crystal  symmetry  theory  result
WTaSi2  P-6m2  PET-OMAD-S (machine-learned potential)  bulk elastic modulus 197 GPa
Al3N2O6Sc3  C2/m  r²SCAN  harmonic average of the effective mass of holes over crystal directions 1.442 m₀
CsY2TlSe4  P-6m2  r²SCAN  harmonic average of the effective mass of holes over crystal directions 0.718 m₀
Al2Cu3O6Sc  C2/m  r²SCAN  highest zone-center phonon frequency of the computed cell 751.6 cm⁻¹; mixing energy relative to CuAlO2 and CuScO2 in the R-3m structure 36.84 meV per atom